DFT results

ωB97M-V//ωB97X-D3(BJ) run on gas-phase electron-impact process WCl5·THF + e⁻ → WCl4·THF + Cl⁺ + 2 e⁻, thf: tetrahydrofuran (remark: not checked against measurements) finished: thermochemical threshold at 0 K = 15.63 eV
ωB97M-V//ωB97X-D3(BJ) run on gaseous Co(OAc)3, name: tris(acetato)cobalt (remark: not checked against measurements; far from the other functionals) finished: vertical IE = 9.55 eV, IP_ad = 9.32 eV
PW6B95-D3(BJ)//ωB97X-D3(BJ) run on gas-phase addition MoO2Cl2 + SiH3N(CH3)2 → MoO(N(CH3)2)(SiH3O)Cl2 (remark: not checked against measurements) finished: enthalpy of the singlet transition state relative to the separated reactants at 298 K = 5.7 kJ mol⁻¹
rev-vdW-DF2 run on Al(C2H5)3 adsorbed on the Al/Ni-terminated (110) surface of NiAl precovered with 2.4 dmap per nm², 1.64 nm² cell, dmap: 1-dimethylamino-2-propoxide (remark: it may split as it lands; the layer has a lower arrangement that the search missed) finished: adsorbate Al–C bond length = 1.98 angstrom, length of the C–C bond in the adsorbed state = 1.54 angstrom